First-principles data

## sublimation Mg2(dmamp)2(acac)2(s) → Mg2(dmamp)2(acac)2(g), molecular solid, space group: P-1, formula units per primitive cell: 1
r²SCAN-D4//rev-vdW-DF2 results
remark: the same calculation in rev-vdW-DF2 missed its lab check on differences between like compounds
sublimation energy at 0 K without ZPE: 133.4 kJ/mol
molar enthalpy of sublimation at T = 298 K: 128.4 kJ/mol
dispersion component (D4) of the static energy of sublimation: 94.9 kJ/mol

## one Co atom on free-standing monolayer h-BN with a four-atom hole (one N and its three neighbours) whose 6 rim atoms each carry one H
RPBE on r²SCAN+rVV10 geometries results
remark: the same calculation in r2SCAN+rVV10 missed its lab check
−ΔE_ads at the most stable site, relative to the free atom: 0.07 eV
energy of the transition state for crossing the sheet, with the free atom as zero: 0.65 eV
ΔE at the most stable site, relative to an adatom on the defect-free sheet: -0.07 eV
energy change from an adatom on the pristine sheet to the transition state for crossing the sheet: 0.66 eV